{"compound": "tetragonal AgBiSn", "space_group": "#107", "system": "(100)-oriented surface, d_slab = 5.0 Å", "method": "hybrid DFT (HSE06)", "WF [eV]": 3.83}
{"compound": "tetragonal Au4InZn3", "space_group": "#123", "method": "AM05", "mean density of states in a window of roughly ±0.4 eV centred on EF [states/eV per atom]": 0.248}